CoSc$_{2}$ [I4/mcm] by DFT-r2SCAN → theoretical density 4.40 g/cc, decomposition energy ΔE$_{d}$ (compound minus competing phases) 63 meV/atom, electronic DOS g(E$_{F}$) 0.97 per eV per atom
Pd$_{2}$Se$_{3}$Tl [P-3m1] by r²SCAN+rVV10 → theoretical density 8.00 g/cc, decomposition energy ΔE$_{d}$ (compound minus competing phases) -48 meV/atom, cohesive energy of the solid 3.65 eV/atom
Ba$_{3}$Ca$_{4}$Cs [P4/mmm] by DFT-r2SCAN → theoretical density 2.47 g/cc, cohesive energy of the solid 1.84 eV/atom, electronic DOS g(E$_{F}$) 0.78 per eV per atom
Zr3NbBe2B6 [P6/mmm] by DFT-r2SCAN → theoretical density 5.87 g/cc, decomposition energy ΔE$_{d}$ (compound minus competing phases) 26 meV/atom, cohesive energy of the solid 6.55 eV/atom, electronic DOS g(E$_{F}$) 0.18 per eV per atom
As$_{2}$BiHg$_{2}$K$_{2}$Na$_{2}$SbSr$_{2}$ [Pm] by DFT-r2SCAN → theoretical density 5.49 g/cc, decomposition energy ΔE$_{d}$ (compound minus competing phases) 7 meV/atom, cohesive energy of the solid 2.32 eV/atom
Al$_{2}$O$_{4}$Pt$_{5}$ [R3m] by DFT-r2SCAN → theoretical density 13.82 g/cc, decomposition energy ΔE$_{d}$ (compound minus competing phases) 28 meV/atom, electronic DOS g(E$_{F}$) 0.30 per eV per atom
CuInK$_{2}$Sb$_{2}$ [Ibam] by r²SCAN+rVV10 → theoretical density 4.73 g/cc, decomposition energy ΔE$_{d}$ (compound minus competing phases) 74 meV/atom, cohesive energy of the solid 2.74 eV/atom, electronic DOS g(E$_{F}$) 0.18 per eV per atom
W2Re4Ir [Cmcm] by DFT-r2SCAN → theoretical density 20.67 g/cc, decomposition energy ΔE$_{d}$ (compound minus competing phases) 163 meV/atom, cohesive energy of the solid 7.58 eV/atom, electronic DOS g(E$_{F}$) 0.95 per eV per atom
bismuth monotelluride [Fm-3m] by r²SCAN+rVV10 → theoretical density 8.40 g/cc, decomposition energy ΔE$_{d}$ (compound minus competing phases) 159 meV/atom, cohesive energy of the solid 2.60 eV/atom, electronic DOS g(E$_{F}$) 0.70 per eV per atom; vs experimental value: BiTe (tsumoite, P-3m1): density = 8.16 g/cm³ (measured specific gravity)
FePPd [Pnma] by DFT-r2SCAN → theoretical density 8.50 g/cc, decomposition energy ΔE$_{d}$ (compound minus competing phases) 61 meV/atom, cohesive energy of the solid 4.42 eV/atom, electronic DOS g(E$_{F}$) 0.34 per eV per atom
GeS2 [P-4m2] by r²SCAN+rVV10 → theoretical density 3.36 g/cc, cohesive energy of the solid 3.77 eV/atom; vs experimental value: GeS2 (orthorhombic, Fdd2): density = 2.94 g/cm³ (single crystal); GeS2 (phase not stated): cohesive energy = 3.63 eV per atom (heats of formation)
Ag$_{2}$MgO$_{4}$Sn [C2/m] by DFT-r2SCAN → theoretical density 6.57 g/cc, decomposition energy ΔE$_{d}$ (compound minus competing phases) -39 meV/atom, cohesive energy of the solid 4.30 eV/atom
Se$_{2}$Te [P-3m1] by r²SCAN+rVV10 → theoretical density 5.76 g/cc, decomposition energy ΔE$_{d}$ (compound minus competing phases) 12 meV/atom, cohesive energy of the solid 2.64 eV/atom
CaNa$_{3}$Si$_{8}$ [P-4m2] by DFT-r2SCAN → theoretical density 2.33 g/cc, decomposition energy ΔE$_{d}$ (compound minus competing phases) 151 meV/atom, cohesive energy of the solid 3.55 eV/atom, electronic DOS g(E$_{F}$) 0.33 per eV per atom
Ag$_{2}$LiS$_{4}$Sb [I-42m] by DFT-r2SCAN → theoretical density 4.15 g/cc, decomposition energy ΔE$_{d}$ (compound minus competing phases) 17 meV/atom, cohesive energy of the solid 3.15 eV/atom
LaScSe$_{3}$ [Pnma] by DFT-r2SCAN → theoretical density 5.38 g/cc, decomposition energy ΔE$_{d}$ (compound minus competing phases) -10 meV/atom, cohesive energy of the solid 5.29 eV/atom
tristrontium tungstate [P2$_{1}$/c] by r²SCAN+U → theoretical density 6.29 g/cc, decomposition energy ΔE$_{d}$ (compound minus competing phases) -24 meV/atom
Cu$_{11}$GeS$_{15}$Zn$_{3}$ [Cm] by DFT-r2SCAN → theoretical density 4.48 g/cc, decomposition energy ΔE$_{d}$ (compound minus competing phases) 23 meV/atom, cohesive energy of the solid 3.63 eV/atom, electronic DOS g(E$_{F}$) 0.56 per eV per atom
Ag$_{2}$Te$_{3}$ [Fdd2] by r²SCAN+rVV10 → theoretical density 7.53 g/cc, decomposition energy ΔE$_{d}$ (compound minus competing phases) 109 meV/atom, cohesive energy of the solid 2.71 eV/atom, electronic DOS g(E$_{F}$) 0.37 per eV per atom
CuTcO4 [I-4] by r²SCAN+U → theoretical density 3.08 g/cc, decomposition energy ΔE$_{d}$ (compound minus competing phases) 34 meV/atom
ClInSb$_{2}$Se$_{4}$ [C2/m] by r²SCAN+rVV10 → theoretical density 5.66 g/cc, decomposition energy ΔE$_{d}$ (compound minus competing phases) 35 meV/atom, cohesive energy of the solid 3.08 eV/atom
CrMoN$_{4}$ [P-6m2] by DFT-r2SCAN → theoretical density 6.48 g/cc, decomposition energy ΔE$_{d}$ (compound minus competing phases) 177 meV/atom, cohesive energy of the solid 5.05 eV/atom
Ga$_{2}$NY$_{4}$ [I4/mmm] by DFT-r2SCAN → theoretical density 5.18 g/cc, decomposition energy ΔE$_{d}$ (compound minus competing phases) 83 meV/atom, cohesive energy of the solid 4.79 eV/atom, electronic DOS g(E$_{F}$) 0.44 per eV per atom
Al$_{5}$Co$_{6}$Ge [Cmmm] by DFT-r2SCAN → theoretical density 6.79 g/cc, decomposition energy ΔE$_{d}$ (compound minus competing phases) 9 meV/atom, cohesive energy of the solid 4.64 eV/atom, electronic DOS g(E$_{F}$) 0.23 per eV per atom
RhScSe$_{3}$ [R3c] by DFT-r2SCAN → theoretical density 5.93 g/cc, decomposition energy ΔE$_{d}$ (compound minus competing phases) 142 meV/atom, cohesive energy of the solid 4.51 eV/atom
YGa3(BO3)3(OH)3 [R3] by DFT-r2SCAN → theoretical density 4.44 g/cc, decomposition energy ΔE$_{d}$ (compound minus competing phases) 45 meV/atom, cohesive energy of the solid 5.54 eV/atom
YI2 [R3m] by DFT-r2SCAN → theoretical density 5.01 g/cc, cohesive energy of the solid 3.69 eV/atom
Ar$_{2}$CrF$_{10}$ [R-3m] by r²SCAN+rVV10 → theoretical density 2.50 g/cc, decomposition energy ΔE$_{d}$ (compound minus competing phases) 188 meV/atom, cohesive energy of the solid 1.97 eV/atom
MnO$_{12}$V$_{5}$ [Pm] by r²SCANh → theoretical density 4.81 g/cc, decomposition energy ΔE$_{d}$ (compound minus competing phases) 27 meV/atom
AsGeZr [P4/nmm] by DFT-r2SCAN → theoretical density 6.98 g/cc, decomposition energy ΔE$_{d}$ (compound minus competing phases) 73 meV/atom, cohesive energy of the solid 4.96 eV/atom, electronic DOS g(E$_{F}$) 0.30 per eV per atom
CsSe$_{2}$V [C2/c] by DFT-r2SCAN → theoretical density 4.31 g/cc, decomposition energy ΔE$_{d}$ (compound minus competing phases) 55 meV/atom, cohesive energy of the solid 3.79 eV/atom
H$_{4}$Mg$_{4}$Pt$_{3}$ [I4/mmm] by DFT-r2SCAN → theoretical density 8.61 g/cc, decomposition energy ΔE$_{d}$ (compound minus competing phases) 34 meV/atom, cohesive energy of the solid 3.60 eV/atom, electronic DOS g(E$_{F}$) 0.22 per eV per atom